Computed values

| compound | space group | theory | K_0 [GPa] |
|---|---|---|---|
| Cu(N2)(AsF6) | P21/c, #14 | r²SCAN+rVV10 | 14 |
| Zr3NbN4 | Cmmm | r²SCAN | 275 |
| Sc2Zr6C7 | Fm-3m | r²SCAN | 192 |
| Ra7Ba25O32 | R-3m, #166 | r²SCAN | 74 |
| Li4Fe3CrO8 | P-4m2 | r²SCAN+U | 144 |
| Ag12Mo4O17 | R-3m | r²SCAN+U | 70 |
| Be2AlCN | P63cm, #185 | r²SCAN | 178 |
| Mg6Cd2Ti4O7 | P-3m1 | r²SCAN | 141 |
| Bi8Al2CrSi9O36 | Pm, #6 | r²SCAN | 57 |
| NaCa3MgRu2Si2 | P4/nmm, #129 | r²SCAN+rVV10 | 34 |
| LaAlBr6 | Pnna, #52 | r²SCAN | 7 |
| TcTe7S4O27F | P1, #1 | r²SCAN+rVV10 | 32 |
| NaBeN | P63/mmc, #194 | r²SCAN | 107 |
| Rb2CaCdF6 | P4/mbm, #127 | r²SCAN | 56 |
| CrVO4-type gallium phosphate | Cmcm, #63 | r²SCAN | 123 |
| TaNi13Pd2Al4 | P4/mmm, #123 | r²SCAN | 206 |
| TlScS2 | R-3m, #166 | r²SCAN+rVV10 | 59 |
| CsLi2TlTiO4 | P-1, #2 | r²SCAN+rVV10 | 37 |
| La4Ni3O12 | C2/m | r²SCAN | 159 |
| KBa3Sr4Ir4Ta4O24 | P-43m, #215 | r²SCAN | 195 |
| NaPd3O4 | Pmmm, #47 | r²SCAN | 123 |
| Cs2Ba4Ag2Au21 | C2/m, #12 | r²SCAN+rVV10 | 46 |
| Tl3CrSe3 | P21/m | r²SCAN+rVV10 | 30 |
| nickel hexafluorosilicate (NiSiF6) | R-3, #148 | r²SCAN+U+rVV10 | 53 |